Computed values

| formula | space group | case | functional | result | measured |
|---|---|---|---|---|---|
| IrSeBr | F-43m | - | r2SCAN+D4 | density 7.97 g/cc; energy relative to competing phases 49 meV/atom | - |
| chalcopyrite CuBS₂ | - | - | r²SCAN | density 4.09 g/cc; energy relative to competing phases -15 meV/atom; E_coh per atom 4.43 eV/atom | - |
| PbF₄ (lead fluoride) | C2/c, #15 | - | GGA-PBE | density 3.77 g/cc; energy relative to competing phases 22 meV/atom; E_coh per atom 3.32 eV/atom | PbF4 (I4/mmm): density 6.7 g/cm³, cohesive energy 3.02 eV per atom (heats of formation) |
| Tl₂WSe₄ (thallium tungsten selenide) | Pnma, #62 | - | r2SCAN+rVV10 | density 7.08 g/cc; energy relative to competing phases 44 meV/atom; E_coh per atom 3.85 eV/atom | - |
| LiTlO₂ (lithium thallium oxide) | P3m1, #156 | - | r²SCAN | density 7.12 g/cc; E_coh per atom 3.47 eV/atom | - |
| Zr₃MoO₈ (zirconium molybdenum oxide) | I-42m, #121 | - | r²SCAN | density 6.23 g/cc; energy relative to competing phases 82 meV/atom; E_coh per atom 7.04 eV/atom | - |
| ZrTi₂TaB₆ (zirconium titanium tantalum boride) | Amm2, #38 | - | r²SCAN | density 7.18 g/cc; energy relative to competing phases 30 meV/atom; E_coh per atom 7.00 eV/atom; N(EF) 0.19 per eV per atom | - |
| TiNiAs (titanium nickel arsenide) | P6₃mc, #186 | - | r²SCAN | density 7.20 g/cc; energy relative to competing phases 110 meV/atom; E_coh per atom 4.78 eV/atom; N(EF) 0.45 per eV per atom | - |
| AgCuSe (silver copper selenide) | Cmcm, #63 | - | r²SCAN | density 6.92 g/cc; energy relative to competing phases 42 meV/atom; E_coh per atom 3.21 eV/atom | AgCuSe (eucairite (orthorhombic)): density 7.887 g/cm³ (298 K, X-ray diffraction) |
| ZnSrSbAs | Pnma, #62 | - | r²SCAN | density 5.71 g/cc; energy relative to competing phases 35 meV/atom; E_coh per atom 2.95 eV/atom; N(EF) 0.042 per eV per atom | - |
| BeB₂O₄ | P2₁, #4 | - | GGA-PBE | density 3.09 g/cc; E_coh per atom 6.54 eV/atom | - |
| GaMnSiN₃ | Cc, #9 | - | r²SCAN | density 4.92 g/cc; E_coh per atom 5.06 eV/atom | - |
| YCoN₂ (yttrium cobalt nitride) | I-42d, #122 | - | r²SCAN | density 6.15 g/cc; E_coh per atom 5.26 eV/atom; N(EF) 0.177 per eV per atom | - |
| Zr₃FeSb₅ (zirconium iron antimonide) | P-62m, #189 | - | r²SCAN | density 7.65 g/cc; energy relative to competing phases 286 meV/atom; E_coh per atom 4.15 eV/atom; N(EF) 0.42 per eV per atom | - |
| NaTiVO4 | P21/m | - | r²SCAN | density 3.62 g/cc; energy relative to competing phases 18 meV/atom; E_coh per atom 5.92 eV/atom | - |
| La₃Cu₂Br₂ (lanthanum copper bromide) | P-6m2, #187 | - | r²SCAN | density 6.16 g/cc; energy relative to competing phases 42 meV/atom; E_coh per atom 4.15 eV/atom; N(EF) 0.65 per eV per atom | - |
| CuLu₂PS₂ | C2, #5 | - | r²SCAN | density 6.93 g/cc; E_coh per atom 5.32 eV/atom | - |
| CsTaN2 | I-42d | - | r²SCAN | density 6.66 g/cc; energy relative to competing phases -258 meV/atom; E_coh per atom 5.68 eV/atom | - |
| TiNiSi | R3m | - | r²SCAN | density 5.40 g/cc; energy relative to competing phases 62 meV/atom; E_coh per atom 5.47 eV/atom; N(EF) 0.07 per eV per atom | - |
| Mn₄Ta₂O₉ (manganese tantalum oxide) | P-3c1, #165 | - | r2SCAN+U | density 6.84 g/cc; energy relative to competing phases -22 meV/atom | density 6.81 g/cm³ (hexagonal, Mn4Nb2O9 type, X-ray density) |
| Bi₂SiO₅ | Aem2, #39 | ISPIN = 1 | r²SCAN | density 7.89 g/cc; E_coh per atom 4.90 eV/atom | - |
| LaPd3S4 | Pm-3n | - | GGA-PBE | density 6.22 g/cc; energy relative to competing phases -49 meV/atom; E_coh per atom 4.43 eV/atom; N(EF) 0.47 per eV per atom | - |
| Lu₂Y₂AgAu₃ intermetallic | I-4m2, #119 | - | r²SCAN | density 11.35 g/cc; energy relative to competing phases 17 meV/atom; E_coh per atom 4.53 eV/atom; N(EF) 0.50 per eV per atom | - |
| B3 CaTe | - | - | r2SCAN+rVV10 | density 3.19 g/cc; energy relative to competing phases 330 meV/atom; E_coh per atom 3.96 eV/atom | CaTe (B1, Fm-3m): density 4.33 g/cm³; CaTe (Fm-3m): cohesive energy 662 kJ/mol (heats of formation) |
| CrSCl | Pnma, #62 | - | GGA-PBE | density 3.24 g/cc; energy relative to competing phases 60 meV/atom; E_coh per atom 3.74 eV/atom | - |
| Ba₂ThMoO₆ (barium thorium molybdenum oxide) | I4/m, #87 | - | r²SCAN | density 7.31 g/cc; energy relative to competing phases 73 meV/atom; E_coh per atom 6.34 eV/atom | - |
| Cs₂PtAs₂ (cesium platinum arsenide) | Cmme, #67 | - | r²SCAN | density 5.51 g/cc; energy relative to competing phases 28 meV/atom; E_coh per atom 3.19 eV/atom | - |
| LiBF4 | I41/amd | - | r²SCAN | density 2.73 g/cc | LiBF4 (P3121): density 1.967 g/cm³ |
| CsRhF₇ (cesium rhodium fluoride) | C2/m, #12 | - | r²SCAN | density 3.80 g/cc; energy relative to competing phases 67 meV/atom; E_coh per atom 3.16 eV/atom | - |
| Cs₂InGaTe₄ (cesium indium gallium telluride) | I-42m, #121 | - | r²SCAN | density 5.07 g/cc; energy relative to competing phases 30 meV/atom | - |
| CeNi4Si | Cmmm | - | r²SCAN | density 8.25 g/cc; energy relative to competing phases -25 meV/atom; E_coh per atom 5.10 eV/atom; N(EF) 0.79 per eV per atom | - |
| Ca2TmAgTe4 | Cmmm | - | HSEsol | density 6.10 g/cc; energy relative to competing phases 53 meV/atom | - |